{"compound": "Y6Ga2Al intermetallic", "space_group": "P-62m", "method": "DFT (r2SCAN)", "electrons per atom (filled shells, Y 4d)": 2.0, "band centre from the Fermi level (filled shells, Y 4d) [eV]": -1.19, "electrons per atom (filled shells, Ga 4s)": 1.2, "band centre from the Fermi level (filled shells, Ga 4s) [eV]": -5.89, "electrons per atom (filled shells, Ga 4p)": 2.6, "band centre from the Fermi level (filled shells, Ga 4p) [eV]": -1.25}